Calculated properties

* amorphous oxide of In and Zn in the atomic ratio 5:1, O atom (bonded to 2 In and 2 Zn; 2.60 Å from the defect) at interstitial H (charge -1; as H on metal; nearest metals Zn at 1.7 Å, In at 2.0 Å, Zn at 2.5 Å, Zn at 3.2 Å and In at 3.3 Å): r²SCAN (remark: not checked against measurements; a learned potential made the glass; usually not the lowest form at this charge; without the cell's charged background, about 0.2 eV higher per unit of positive charge; with the core hole its sign may differ) O 1s BE shift (initial state only) vs. mean O BE of the defect-free film 0.05 eV, O 1s binding energy shift in the initial-state approximation, relative to the same atom without the defect -0.03 eV
* beta-Ga2O3 (C2/m), Be on Ga's site, on the Ga site with 4 O neighbours at a mean 1.84 Å, net spin 2 μB at charge +1 and 1 μB at charge 0: HSE06 (remark: the same atoms are lower as another defect; from an extrapolated curve; such values missed their lab check) Franck–Condon shift dFC in charge state +1, from the geometry of charge state 0 1.07 eV, Huang–Rhys factor for lattice relaxation after the charge-state change 0 → +1, evaluated in charge state +1 26
* gaseous ZnEt2(OH2), name: aquadiethylzinc: G0W0@ωB97X-D3(BJ)//ωB97X-D3(BJ) (remark: not checked against measurements) electron binding energy of occupied level 14, numbered downward from the highest with degenerate levels taken together 15.7 eV, electron binding energy of occupied level 15, numbered downward from the highest with degenerate levels taken together 16.2 eV, electron binding energy of occupied level 16, numbered downward from the highest with degenerate levels taken together 19.5 eV, electron binding energy of occupied level 17, numbered downward from the highest with degenerate levels taken together 19.6 eV, electron binding energy of occupied level 18, numbered downward from the highest with degenerate levels taken together 19.6 eV, electron binding energy of occupied level 19, numbered downward from the highest with degenerate levels taken together 23.4 eV
* the reaction Rh(acac)(CO)2* → Rh(CO)2* + acac* on Rh(211) precovered with 1.7 acac per nm², 1.78 nm² cell, acac: acetylacetonate: RPBE//rev-vdW-DF2 barrier height from the adsorbed reactant to the transition state 1.87 eV
* alpha-Al2O3 (R-3c), Y-F pair (YAl–FO), charge 0, spin 1/2, about C1 symmetry, nucleus: O with 4 Al at 1.85 to 1.96 Å, 3.53 Å from the atom with the most spin: HSE06 (remark: this charge is never the stable one) ¹⁷O Fermi contact term -65.2 MHz, axial component of the ¹⁷O hyperfine tensor, (A∥ − A_iso)/2 -4.29 MHz, ¹⁷O NQCC 1.83 MHz, electric field gradient asymmetry parameter 0.65, integrated spin magnetization in the atom's Voronoi volume 0.043 electrons, atomic s spin population ρs (PAW sphere) 0.007 electrons
* gas-phase ion-pair formation e⁻ + MgCpPh → MgPh⁺ + Cp⁻ + e⁻: ωB97M-V//ωB97X-D3(BJ) (remark: not checked against measurements) thermochemical threshold Eth(0 K) 8.39 eV
* rutile (TiO2), Ir-for-Ti substitution (IrTi), charge 0, spin 1/2, about C2h symmetry, nucleus: O with 3 Ti at 1.95 to 1.98 Å, 4.08 Å from the atom with the most spin, mean of 4 alike: DD-PBE0 on HSE06 geometries ¹⁷O Fermi contact term -0.39 MHz, axial component of the ¹⁷O hyperfine tensor, (A∥ − A_iso)/2 -0.48 MHz, ¹⁷O NQCC 1.45 MHz, integrated spin magnetization in the atom's Voronoi volume 0.002 electrons
* Ta2AlC (P63/mmc), Pt migration by the vacancy mechanism, on Al's site, paired with a vacancy of Al: optB86b-vdW on r2SCAN geometries (remark: not checked against measurements) Eb(solute–vacancy), with Eb > 0 for attraction -0.14 eV
* TaP (I4_1md), isolated 0.57 nm thick (001) slab, asymmetric slab of 4 atomic layers, ordered N adlayer (9 atoms/nm²) on the Ta-terminated top surface, 300 K, transport along the lower-conductivity in-plane <100> direction: PBEsol on rescaled r2SCAN geometries (remark: not checked against measurements) ballistic conductance per unit width 5.15 G₀/nm, Sharvin conductance per unit area 0.704 ×10¹⁵ S/m², ballistic conductance per area normalized to the bulk value 13.8, σ/σ_bulk in the constant relaxation time approximation with τ = τ_bulk 8.18
* HCOOH(a) → HCOO(a) + H(a) on Ru(0001) precovered with 2.9 trimethylenemethane/nm², 1.02 nm² cell, tmm: trimethylenemethane: rev-vdW-DF2 (remark: the barrier may be too high, as the path starts above the reactants' lowest state) O-H bond length in the transition state (breaking bond) 1.26 Å, magnitude of the imaginary frequency at the transition state in the rigid-slab approximation 1044 1/cm, q_ads(TS), net Bader charge -0.36 e, ZPE difference between transition state and initial state -0.15 eV
* m-ZrO2, Y-Al pair (YZr–AlZr), charge -1, spin 1/2, about C1 symmetry, nucleus: Zr with 7 O at 2.03 to 2.35 Å, 2.17 Å from the atom with the most spin: r2SCAN on HSE06 geometries (remark: this charge is never the stable one; the isotropic part lacks core polarization; in a test radical the isotropic part was over 25% off the all-electron value) ⁹¹Zr anisotropic hyperfine coupling constant b (A∥ = a + 2b) -0.85 MHz
* IrSi (Pnma), Ca-for-Ir substitution (CaIr): PBEsol on r2SCAN geometries (remark: not checked against measurements) solution energy of Ca relative to bulk Ca and bulk Ir 1.91 eV
* o-HfO2 (Pca2_1), Sc-Al pair (ScHf–AlHf), charge -1, spin 1/2, about C1 symmetry, nucleus: Hf with 7 O at 2.03 to 2.29 Å, 2.29 Å from the atom with the most spin: HSE06 (remark: this charge is never the stable one; the electron may be partly the host's own) integrated spin magnetization in the atom's Voronoi volume -0.007 electrons, integrated d spin density inside the atomic PAW sphere -0.006 electrons
* a single Ni adatom at a B step (with a triangular microfacet) of Ir(111): r2SCAN+rVV10 (remark: this method missed its lab check on barriers; the search for paths was incomplete; a saddle lies slightly off the traced path) activation energy for adatom hopping on the upper terrace 0.259 eV, Ed for hopping along the lower side of the step edge 0.593 eV, activation energy for hopping down over the step edge, starting at the upper edge 0.485 eV, ΔEES for the hopping mechanism, ETS(descent) − ETS(terrace) 0.234 eV, energy barrier for an adatom at the upper step edge to descend by exchange with a step-edge atom 0.926 eV, Ehrlich–Schwoebel barrier for exchange (step-descent saddle energy minus terrace saddle energy) 0.675 eV
* amorphous Ga-Zn oxide (Ga:Zn = 1:1), Ga atom (bonded to 5 O; to 4 O without the defect; 3.92 Å from the defect) at interstitial H (charge -1; as a hydroxyl; nearest metals Ga at 2.5 Å, Zn at 2.6 Å, Zn at 2.7 Å, Ga at 2.7 Å and Ga at 3.6 Å): r²SCAN (remark: not checked against measurements; a learned potential made the glass; metals trap two of the electrons; includes a lasting rearrangement of the glass; without the cell's charged background, about 0.2 eV higher per unit of positive charge; with the core hole its sign may differ) Ga 1s BE shift (initial state only) vs. mean Ga BE of the defect-free film -0.56 eV, Ga 1s binding energy shift in the initial-state approximation, relative to the same atom without the defect -0.28 eV
* amorphous oxide of In and Zn in the atomic ratio 2:1, Zn atom (bonded to 4 O; 3.65 Å from the defect) (the higher in coupling of 2 such) at an O vacancy (charge +2; the missing O was bonded to 1 In and 3 Zn; nearest metals Zn at 1.9 Å, Zn at 2.3 Å, Zn at 2.4 Å, In at 2.5 Å and In at 3.3 Å): r²SCAN (remark: such values missed their lab check; a learned potential made the glass) ⁶⁷Zn quadrupolar coupling constant C_Q 14.9 MHz, quadrupolar asymmetry parameter ηQ 0.59
* wurtzite GaN (P63mc), Mn on Ga's site next to interstitial N, charge -1, spin 2, about Cs symmetry, nucleus: N with 1 N at 1.41 Å, 2 Ga at 1.85 to 2.02 Å and 1 Mn at 1.92 Å, part of the defect, 1.92 Å from the atom with the most spin, mean of 2 alike: HSE06 spin-up minus spin-down p occupation in the atom's PAW sphere -0.102 electrons
* Cu (Fm-3m), V-C pair (V on Cu's site and interstitial C), 108-site supercell, 1.83 Å apart, sharing 4 host neighbours, C beside 5 Cu: r²SCAN minimum C-Cu distance 1.93 Å
* amorphous Ga-Zn oxide (Ga:Zn = 5:1), Ga atom (bonded to 4 O; 2.94 Å from the defect) at an O vacancy (charge +2; the missing O was bonded to 3 Ga; nearest metals Ga at 2.2 Å, Ga at 2.3 Å, Ga at 2.4 Å, Ga at 2.9 Å and Ga at 3.3 Å): LAK on r2SCAN geometries (remark: such values missed their lab check; a learned potential made the glass) C_Q(⁷¹Ga) 14.5 MHz
* RuCl2(CO)3 adsorbate on the Al/Ru-terminated RuAl(110) facet: RPBE//rev-vdW-DF2 (remark: the same calculation in rev-vdW-DF2 missed its lab check on binding energies) harmonic free energy of adsorption at 10 Pa and 200 °C -1.20 eV, harmonic free energy of adsorption at 10 Pa and 300 °C -0.88 eV, harmonic free energy of adsorption at 10 Pa and 400 °C -0.57 eV
* hydroxylated α-cristobalite SiO2(101) (single silanols, 4.9 OH/nm²), band of the rock of CH3 bonded to N (the 3rd highest in wavenumber of 3 such; 4 modes per cell) at the reacting site after the step O-H* + HfCp(NMe2)3 → O-Hf(C5H5)(NMe2)2* + HNMe2, 1.6 nm² surface cell: rev-vdW-DF2 (remark: not checked against measurements; the product may have lower forms) surface-normal component of the infrared intensity per cell 17 km/mol
* amorphous oxide of Ga and Zn in the atomic ratio 2:1, O atom (bonded to 2 Ga and 1 Zn; 3.96 Å from the defect) at interstitial H (charge -1; as a hydroxyl; nearest metals Ga at 2.4 Å, Ga at 2.6 Å, Ga at 2.8 Å, Ga at 2.9 Å and Ga at 3.1 Å): HSE06 on r2SCAN geometries (remark: such values missed their lab check; a learned potential made the glass; metals trap two of the electrons) nuclear quadrupole coupling constant C_Q of ¹⁷O 7.00 MHz
* amorphous oxide of In and Ga in the atomic ratio 1:5, O atom (bonded to 3 Ga; 2.45 Å from the defect) at interstitial H (charge -1; as H on metal; nearest metals Ga at 1.6 Å, Ga at 1.9 Å, Ga at 2.6 Å, Ga at 2.9 Å and Ga at 3.0 Å): r²SCAN (remark: such values missed their lab check; a learned potential made the glass; usually not the lowest form at this charge) nuclear quadrupole coupling constant C_Q of ¹⁷O 6.29 MHz, quadrupolar asymmetry parameter ηQ 0.77
* NiCl2* + H* → NiCl* + HCl* on Si-terminated NiSi2(111) with a H precoverage of 7.8 per nm², supercell area of 1.15 nm²: r2SCAN+rVV10//rev-vdW-DF2 (remark: the same calculation in rev-vdW-DF2 missed its lab check on clean surfaces' barriers; the layer rearranges into a higher form than its reference, and a lower one may exist; it may split as it lands) ETS − EIS, with the reactants adsorbed separately as the initial state 1.02 eV
* SiHCl3 adsorbed on (111)-oriented, Ni/Si-terminated NiSi after prior adsorption of 2.6 PF3 per nm², supercell area of 1.16 nm²: rev-vdW-DF2 (remark: this method missed its lab check on clean surfaces) adsorption energy E_ads (negative = bound) -0.36 eV, change in adsorption energy relative to the clean surface (positive = weaker binding) 0.04 eV
* C on O's site near the interface of amorphous SiO2 on β-Ga2O3(-201), 3.2 Å into the β-Ga2O3 from interface 1: HISS (remark: one site in one model; a metastable level in HSE06; the same calculation in HSE06 missed its lab check) defect transition energy (+1/0) measured upward from the top of the β-Ga2O3 valence band 3.12 eV, defect transition energy (0/-1) measured upward from the top of the β-Ga2O3 valence band 3.40 eV, defect transition energy (-1/-2) measured upward from the top of the β-Ga2O3 valence band 2.88 eV
* antipolar orthorhombic (Pbca) Hf0.5Zr0.5O2 doped with 3.12 cat.% Sr, charge-compensated by oxygen vacancies on 1.56% of the O sites, +2% biaxial strain relative to the polar phase's (001) plane, lowest-energy orientation for this phase, one Zr16Hf15SrO63 SQS cell: r2SCAN+rVV10 cell volume normalized per cation site 34.19 Å3, average in-plane stress (positive = tensile, negative = compressive) 6.2 GPa
* bixbyite In2O3 (Ia-3), C on O's site next to Ga on In's site, charge +3, spin 1/2, on the In site with 6 O at a mean 2.19 Å, about C1 symmetry, nucleus: In with 5 O at 2.09 to 2.20 Å, with the most spin: DD-PBE0 on HSE06 geometries (remark: probably depends on the cell's size) indium-115 quadrupole coupling constant eQV_zz/h 199 MHz, integrated spin magnetization in the atom's Voronoi volume 0.087 electrons
* gas-phase MoOCl3 + (CH3)2NNH2 ⟶ MoO(CH3N(CH3)NH)Cl2 + HCl: ωB97X-D3(BJ) Δ‡S at 298 K and 1 bar (doublet PES, referenced to separated reactants) -199.8 J/(mol K), zero-point energy correction to the activation enthalpy from separated reactants (doublet pathway) -6.5 kJ/mol
* 4H-SiC, interstitial Au atom (Au_i), 4H polytype, charge +2, spin 1/2, about Cs symmetry, nucleus: C with 4 Si at 1.88 to 1.89 Å, 2.86 Å from the atom with the most spin: DD-PBE0 on HSE06 geometries A_iso(¹³C) 12.0 MHz, ¹³C anisotropic hyperfine parameter b (A∥ = a + 2b) 3.96 MHz, integrated spin magnetization in the atom's Voronoi volume 0.036 electrons
* Al0.75Sc0.25N (wurtzite), Hf content 6.25% of cation sites, compensating cation vacancies 2.08% of cation sites, (0001) film, equibiaxial strain +1%, one SQS realization (Al32Sc12Hf3N48), lowest unconstrained path found for polarization switching in 48 f.u.: LDA (remark: not checked against measurements) energy barrier for polarization reversal 38.1 meV per formula unit
* a free-standing (112) film of 7 cation layers cut from tetragonal (P42/nmc) Hf0.5Zr0.5O2, indexed on a 3.6 × 3.6 × 5.2 Å cell, Hf and Zr in alternate planes, bare: r2SCAN+rVV10 (remark: not checked against measurements; it may have no barrier to the lower form; only metastable) average metal–oxygen bond distance for O bonded to 2 cations on the side with the lower vacuum level 2.01 Å, mean Bader charge on O atoms coordinated by 2 cations on the lower-vacuum-level face -1.25 e, average metal–oxygen bond distance for O bonded to 3 cations on the side with the lower vacuum level 2.11 Å, mean Bader charge on O atoms coordinated by 3 cations on the lower-vacuum-level face -1.31 e